When KNdTe2 in Fd-3m is calculated with PBE, the E_f is -1.4 eV/atom.
When AlZr3O3N3 in R-3, no. 148 is calculated with r2SCAN, the E_f is -2.6 eV/atom.